| Formula | Symmetry | Theory | Result |
|---|---|---|---|
| KCeGeSe4 | P21, #4 | r2SCAN+rVV10 | bulk modulus 24 GPa |
| C8H6EuNO8 | P-1, #2 | HSE | theoretical E_g (direct) 2.81 eV |
| Mg6Sn2Si (magnesium tin silicide) | Immm, #71 | r²SCAN | bulk modulus 50 GPa |
| Mg-Pd-Zn-Ga compound MgPd4Zn2Ga | P4/mmm, #123 | r²SCAN | d_NN(Pd–Ga) 2.63 angstrom; d_NN(Pd–Zn) 2.63 angstrom; d_NN(Mg–Pd) 2.72 angstrom |